GaZr₂O [P6₃/mmc, no. 194]; DFT-r2SCAN; energy of formation -1.6 eV per atom
CsCl₂F [P4/mmm, no. 123]; r2SCAN+rVV10; energy of formation -1.6 eV per atom
Cs2PdAs2 [Cmcm]; r2SCANh; energy of formation -0.7 eV per atom
W₃Sn₄NiCu₂₄S₃₂ [I4̄2m, no. 121]; DFT-r2SCAN; energy of formation -0.4 eV per atom
AlGa₆La₂ [P3̄m1, no. 164]; DFT-r2SCAN; energy of formation -0.6 eV per atom
In₆Ir₄La [I4̄2m, no. 121]; DFT-r2SCAN; energy of formation -0.4 eV per atom
SnBa₂ [Pnma, no. 62]; r2SCAN+rVV10; energy of formation -0.8 eV per atom
pyrochlore Ti₂Y₂O₇; DFT-r2SCAN; energy of formation -3.7 eV per atom [expt.: formation enthalpy = -3874 kJ/mol (298 K)]
ZnSb₂F₈ [C2/m, no. 12]; DFT-r2SCAN; energy of formation -2.5 eV per atom
Zn2In2S5 [R3m]; r2SCAN+rVV10; energy of formation -0.8 eV per atom
TaNbW2S8 [Pmm2]; r2SCAN+D4; energy of formation -1.1 eV per atom
BiS₂ [C2/m, no. 12]; r2SCAN+rVV10; energy of formation -0.4 eV per atom
MoMn3B4 [Pm]; DFT-r2SCAN; energy of formation -0.5 eV per atom
Mo₂ScO₆ [P2₁/c, no. 14]; r2SCAN+rVV10; energy of formation -2.6 eV per atom
InSb; r2SCAN+rVV10; energy of formation -0.2 eV per atom [expt.: formation enthalpy = -0.161 eV/atom (298 K)]
Zn₂Si₂AsP₃ [C2, no. 5]; DFT-HSE06; energy of formation -0.4 eV per atom
ZrGe2O6 [P42/mnm], no spin; DFT-r2SCAN; energy of formation -2.3 eV per atom
Cd₂Ag₄Sm [I4/mmm, no. 139]; DFT-r2SCAN; energy of formation -0.2 eV per atom
MgPSe₂S [C2/m, no. 12]; r2SCAN+rVV10; energy of formation -0.8 eV per atom
NbTaTi₂ [Fm3̄m, no. 225]; DFT-r2SCAN; energy of formation 0.1 eV per atom
GaPdMg₄ [F4̄3m, no. 216]; DFT-r2SCAN; energy of formation -0.3 eV per atom
Cr₃FeMn₂O₈ [R3̄m, no. 166]; r2SCAN+U; energy of formation -2.2 eV per atom
SnCdCuAgSe₄ [I4̄, no. 82]; DFT-HSE06; energy of formation -0.5 eV per atom
Be₂₆ZnSe₂₇ [F4̄3m, no. 216]; DFT-r2SCAN; energy of formation -0.9 eV per atom